Q: What does r²SCAN give for the (100) surface of BaNiGa3 (space group I4mm) (11.0 Å film)?
A: The surface energy is 0.83 J/m2.

Task: estimate the r2SCAN+D4 result for the (100) surface plane of Ag2InBS4 (space group I-4, #82) (film thickness 13.9 Å).
Answer: surface energy 0.83 J/m2

Q: What does HSE06 give for the (001) surface plane of CuIn4 (space group P4/nbm, #125) (film thickness 17.3 Å) (remark: doubtful: it includes the strain energy of another functional's geometry)?
A: The surface energy is 0.47 J/m2.

Q: What does MACE-MPA-0 (machine-learned potential) give for the (010) surface plane of CuPtSb (space group Cmce, #64) (film thickness 12.0 Å)?
A: The surface energy is 0.60 J/m2.

Q: What does PET-MAD-S 1.6 (machine-learned potential) give for the (110) surface plane of Pb4Se3Te (space group P4/mmm, #123) (film thickness 12.4 Å)?
A: The surface energy is 0.16 J/m2.

Q: What does HSE06 give for the (11-20) surface plane of TiV2C2 (space group R-3m, #166) (film thickness 5.9 Å) (remark: doubtful: it includes the strain energy of another functional's geometry)?
A: The surface energy is 3.54 J/m2.

Q: What does mBEEF give for the (110) surface of VNi2Zn (space group P4/mmm) (3.6 Å film) (remark: doubtful: it includes the strain energy of another functional's geometry)?
A: The surface energy is 2.19 J/m2.

Task: estimate the PBEsol result for the (11-20) surface of La2Sc3 (space group R-3m) (3.4 Å film).
Answer: surface energy 1.18 J/m2

Task: estimate the r²SCAN result for the (110) surface plane of ZrPtZn2 (space group F-43m, #216) (film thickness 6.7 Å).
Answer: surface energy 1.49 J/m2

Task: estimate the r2SCAN+D3(BJ)-ATM result for the (110) surface plane of MoIr (space group P4/mmm, #123) (film thickness 9.7 Å).
Answer: surface energy 3.69 J/m2

Task: estimate the BLYP result for the (100) surface plane of Co3Ag2Cu2 (space group I4mm, #107) (film thickness 5.3 Å) (remark: doubtful: it includes the strain energy of another functional's geometry).
Answer: surface energy 1.03 J/m2

Q: What does LDA give for the (001) surface of cubic CaZrF6 (space group Fm-3m) (12.8 Å film) (remark: doubtful: it includes the strain energy of another functional's geometry)?
A: The surface energy is 0.38 J/m2.

Task: estimate the SG4 result for the (100) surface plane of Au2Zn2In (space group P4/mbm, #127) (film thickness 3.9 Å) (remark: doubtful: it includes the strain energy of another functional's geometry).
Answer: surface energy 1.00 J/m2

Task: estimate the HSE06 result for the (001) surface plane of NiHfAs2 (space group Pnma, #62) (film thickness 13.0 Å) (remark: doubtful: it includes the strain energy of another functional's geometry).
Answer: surface energy 1.30 J/m2

Q: What does MACE-MPA-0 (machine-learned potential) give for the (11-20) surface plane of AuSn2Bi (space group R3m, #160) (film thickness 8.5 Å)?
A: The surface energy is 0.28 J/m2.

Task: estimate the EAM (force field) result for the (10-10) surface plane of FeCo5 (space group P-3m1, #164) (film thickness 6.8 Å) (remark: doubtful: the cells may differ in a second way, such as a distortion that only some of them made, so their differences needn't come from the stated change).
Answer: surface energy 2.11 J/m2